Compound	Symmetry	System	Functional	Remark	Result
C$_2$H$_2$* → CHC* + H* step on the (101) face of Al/Cu-terminated θ-CuAl$_2$	-	-	harmonic transition-state theory on rev-vdW-DF2	this method missed its lab check on barriers	lg(k$_{fwd}$/s⁻¹) at 200 °C -3.7; lg(k$_{fwd}$/s⁻¹) at 300 °C -0.7; lg(k$_{fwd}$/s⁻¹) at 400 °C 1.5; log10 of the site-normalized backward rate constant in s⁻¹ at unit coverages, 300 °C 4.1; log10 of the reactive sticking coefficient at 300 °C -0.6
the second intermediate in the aqueous cleavage of the Ge-Si bond of GeH2F-SiH3 (a cluster model of SiGe) by HF2⁻	-	3 further explicit waters, etchant at 1 mol/L, associative path; at this point: with the bond broken and a new group on the center	B3LYP-D4/C-PCM	-	Ge–Si distance to the leaving group 3.440 Å
gaseous VOCl	-	name: chlorooxovanadium	binary-encounter-Bethe (BEB) theory on Hartree-Fock orbitals with an ωB97M-V threshold	not checked against measurements	ionization rate constant K$_{iz}$ for Maxwellian electrons at T$_e$ = 2 eV 1.8e-16 m³/s; ionization rate constant K$_{iz}$ for Maxwellian electrons at T$_e$ = 3 eV 1.6e-15 m³/s
an As dangling bond (backed by three Ga) with added OH near the interface of HfO2 on GaAs(110)	-	1.1 Å into the GaAs from interface 2, the lower (110) face of GaAs against HfO2	DFT (r2SCAN)	one site in one model; a lower structure may be missing; the passivant doesn't stay bonded at the defect; the defect moves or rebonds away from this site; its depth differs with its charge; the same calculation in HSE06 missed its lab check	-1/-2 trap level above the GaAs valence band edge 0.08 eV
reaction Ru(chd)(CO)3* → Ru(CO)3* + chd* on Al-terminated RuAl(100) precovered with 1.9 CH3CH(CH2)CH3 per nm²	-	1.61 nm² cell, chd: 1,3-cyclohexadiene	optB88-vdW//rev-vdW-DF2	the same calculation in rev-vdW-DF2 missed its lab check on clean surfaces' barriers; a lower path may have been missed; any barrier to entering the layer is left out; DFT didn't follow the whole path	TS energy vs. gas-phase reactant -1.12 eV
TaS$_3$ (tantalum trisulfide)	C2/m, no. 12	r2SCAN structure, axes b < c < a	r2SCAN with spin–orbit coupling + Boltzmann transport with a constant relaxation time	the same calculation in r2SCAN missed its lab check on Hall coefficients for a constant mean free path; without dispersion, so weakly bound layers or chains may lie too far apart; the mean Hall coefficient's sign depends on the scattering that is assumed; may not be converged; so anisotropic that a polycrystal's value can lie far from the mean; numerically unsure, as it hardly conducts in one direction	ordinary ⟨R$_H$⟩ (295 K, B → 0, orientation average) -0.450 ×10⁻¹⁰ m³/C
Ta_Ni defect at a site 1.7 Å under the (100) surface of ferromagnetically ordered Ni	-	-	r2SCAN+rVV10 on rescaled rev-vdW-DF2 geometries	the same calculation in rev-vdW-DF2 missed its lab check on pure metals	energy to replace one nickel atom with tantalum, using solid tantalum and ferromagnetic solid nickel as reservoirs -0.74 eV; impurity segregation energy, E(this site) − E(same site type 5.2 Å deep) -0.16 eV
zinc-blende GaP	F-43m	Ti on Ga's site, charge -1, spin 1, about Td symmetry, nucleus: P with 3 Ga at 2.33 Å and 1 Ti at 2.45 Å, 2.45 Å from the atom with the most spin, mean of 4 alike	DD-PBE0 on HSE06 geometries	the isotropic part lacks core polarization	isotropic hfcc a(³¹P) -44.7 MHz; axial hyperfine parameter b of phosphorus-31 (with A∥ = a + 2b) -1.14 MHz
beta-silicon nitride	P6$_3$/m, no. 176	interstitial silver atom (Ag$_{i}$), charge -2, spin 1/2, about Cs symmetry, nucleus: Si with 4 N at 1.80 to 1.92 Å and 1 Si at 2.37 Å, with the most spin, mean of 2 alike	PBEsol on HSE06 geometries	this charge is never the stable one	Voronoi spin population of the atom 0.180 electrons
cubic boron nitride	-	Fe$_{i}$ diffusion, path: the lowest for long-range travel, charge 0	hybrid DFT (HSE06)	a rival form or path lies close; not checked against measurements	lowest principal value of the migration dipole tensor, P$_{saddle}$ − ⟨P$_{ground}$⟩ with the ground state averaged over its orientations (positive when it dilates the lattice) -22.8 eV; second-largest eigenvalue of the migration dipole tensor P$_{sad}$ − ⟨P$_{gs}$⟩, ground state averaged over its orientations, positive sign for dilation 7.6 eV; ΔP$_{max}$, largest principal elastic dipole of the transition state after subtracting the orientation-averaged ground-state dipole (positive for dilatation of the crystal) 23.2 eV
zinc-blende GaAs	F-43m	C on As's site next to Ga on As's site, charge 0, spin 1/2, about Cs symmetry, nucleus: Ga with 4 As at 2.45 to 2.46 Å, 6.17 Å from the atom with the most spin, mean of 2 alike	PBEsol on HSE06 geometries	probably depends on the cell's size; the isotropic part lacks core polarization	A$_{iso}$(⁶⁹Ga) 17.0 MHz; dipolar hyperfine coupling T(⁶⁹Ga) (A∥ = A$_{iso}$ + 2T) 5.46 MHz
ordered Hf$_{0.5}$Zr$_{0.5}$O$_2$	Pc, no. 7	aluminum–fluorine defect pair (Al$_{Zr}$–F$_{O}$), polar orthorhombic phase, Hf and Zr in alternate (001) planes, charge -1, spin 1/2, on the O site with 1 Hf and 2 Zr at a mean 2.11 Å, about C1 symmetry, nucleus: Hf with 7 O at 2.06 to 2.28 Å, 3.57 Å from the atom with the most spin	hybrid DFT (HSE06)	hardly checked against measurements for such a metal; the isotropic part lacks core polarization	Hf-177 isotropic HFCC 9.30 MHz; dipolar ¹⁷⁷Hf hyperfine coupling constant T (A∥ = a$_{iso}$ + 2T) 0.38 MHz
single Sc atom on freestanding monolayer 1H-MoSe$_2$ with one Mo and three adjacent Se atoms removed from the upper face	-	where it lands from below	r2SCAN+rVV10	-	atoms-in-molecules (AIM) charge on Sc 1.56 e; Hirshfeld spin population of Sc, N↑ − N↓ 0.02 Bohr magnetons; nearest-neighbour Sc–Se distance 2.54 Å; nearest-neighbour Sc–Mo distance 2.89 Å
F at the coincidence interface of Ru(0001) with N-terminated TiN(111)	-	one solute atom per 1.01 nm², matched at 16:13 surface cells, rotated by 13.9°, TiN strained by 0.3% and 0.3%	DFT-PBEsol	the same calculation in r2SCAN missed its lab check; an idealized interface, with no sites tried inside the TiN	ΔW$_{sep}$ per solute atom (Rice-Wang), solute on the TiN fracture surface, negative for embrittlement -3.30 eV
alpha-cristobalite SiO$_2$ (101) surface, single silanol coverage 4.9 /nm²	-	reaction O-Mn(EtCp)* + H2O → O-Mn(OH)* + EtCpH (co-reactant's ligand exchange; following O-H* + Mn(EtCp)2 → O-Mn(EtCp)* + EtCpH; the grafted Mn is bonded to one O and one OH of the surface), 1.63 nm² cell	transition-state theory on rev-vdW-DF2//r2SCAN+rVV10	r2SCAN+rVV10 missed its lab check on barriers; the products lie above the transition state	log10(k/s⁻¹) from the adsorbed state at 300 °C 8.0; log10(k/s⁻¹) from the adsorbed state at 400 °C 8.6
lone Re ad-atom directly on MgO(100), with no layer in between	-	unreacted with the surface	r2SCAN+rVV10	this method missed its lab check	energy gain on adsorption of an isolated atom, E(slab) + E(free atom) − E(adatom/slab) 1.14 eV
amorphous indium gallium zinc oxide with an atomic ratio of In:Ga:Zn = 4:1:1	-	O atom (bonded to 1 In and 2 Ga; to 2 In and 2 Ga without the defect; 3.29 Å from the defect) at an O vacancy holding one H (charge -1; as H on metal; the missing O was bonded to 3 In and 1 Zn; nearest metals In at 1.9 Å, Zn at 2.2 Å, In at 2.3 Å, In at 2.5 Å and Ga at 3.2 Å)	DFT (r2SCAN)	not checked against measurements; a learned potential made the glass; it may ionize in a larger cell; metals trap two of the electrons, and in HSE06 such forms are almost never as stable as charge +1; without the cell's charged background, about 0.2 eV higher per unit of positive charge; with the core hole its sign may differ	initial-state O 1s binding energy relative to the average for oxygen in the defect-free film -0.32 eV; change in the atom's initial-state O 1s binding energy on introducing the defect -0.16 eV
4H-silicon carbide	P6$_3$mc, no. 186	magnesium substituting for silicon adjacent to vanadium substituting for silicon, 4H polytype, charge -1, Cs symmetry, local vibrational mode: the 2nd highest of 5, mostly of atoms other than the defect's Mg, in a phonon gap	DFT (r2SCAN)	its lab check passed, but had no case like this; the structure may be metastable in r2SCAN	harmonic isotopic frequency shift on replacing ²⁴Mg with ²⁶Mg at the defect's Mg site -0.6 cm^-1
a single Sb adatom on bare NiSi(010), in the setting Pnma, whose b is the shortest axis	-	-	r2SCAN+rVV10	this method missed its lab check on barriers; probably depends on the cell's size; the thin slab distorts; the surface is metastable, as it has a lower form	lowest-barrier direction's hop activation energy 0.529 eV; hopping diffusion barrier along the second easiest direction 0.774 eV
elementary step SiFN(CH$_3$)$_2$(ad) → N(CH$_3$)$_2$(ad) + SiF(ad) on HfSi(210) terminated by Si atoms (axis order b < c < a)	-	-	rev-vdW-DF2	not checked against measurements	energy of reaction with all species adsorbed separately 0.81 eV
amorphous In-Ga-Zn oxide (In:Ga:Zn = 1:2:1)	-	O atom (bonded to 4 In; 3.28 Å from the defect) at an O vacancy with one H 2.3 Å away (charge -1; as H on metal; the missing O was bonded to 1 In, 2 Ga and 1 Zn; the metals nearest to the vacant site are Ga at 1.6 Å, In at 1.7 Å, Ga at 2.5 Å, Zn at 2.6 Å and In at 3.7 Å)	HSE06 on r2SCAN geometries	such values missed their lab check; a learned potential made the glass; metals trap two of the electrons, and in HSE06 such forms are almost never as stable as charge +1	nuclear quadrupole coupling constant C_Q of ¹⁷O -1.92 MHz
Si$_4$O$_5$N$_2$-on-silicon system with (001) substrate orientation	-	added Cl atom (bonded to 1 Si at 2.04 Å; 2.9 Å into the amorphous Si4O5N2 from the interface) at a Si dangling bond (backed by two N and one O) with added Cl (charge 0; 2.3 Å into the amorphous Si4O5N2 from the interface) in a stack	r2SCAN ΔSCF on HSE06 geometries	atoms' shifts narrowly missed their lab check; one small model of the interface	Cl 2p3/2 BE (vs. Si VBM, calibrated to one measured peak) 199.37 eV
SnO$_2$ (tin dioxide)	P4$_2$/mnm, no. 136	brittle cleavage parallel to the (101) crystallographic plane, rutile-type structure, cut between atomic planes 1.03 Å apart, with O outermost on both sides	DFT (r2SCAN)	-	unrelaxed E$_{sep}$ (opening δ = 1.4 Å) 3.460 J/m2; unrelaxed E$_{sep}$ (opening δ = 1.9 Å) 3.878 J/m2; unrelaxed E$_{sep}$ (opening δ = 2.6 Å) 4.110 J/m2; unrelaxed E$_{sep}$ (opening δ = 3.6 Å) 4.200 J/m2; energy per unit area to pull the two halves far apart without relaxation 4.221 J/m2
otherwise H-covered Si(001)-2×1	-	band of the bend of GeH bonded to three Si (2 modes per cell) at the reacting site before the step Br* + H* → HBr(g) (at neighbouring atoms of two dimers in one row (Ge-Br and Ge-H)), 2.4 nm² cell	r2SCAN+rVV10	not checked against measurements	IR intensity per cell from the dynamic dipole normal to the surface 0.1 km/mol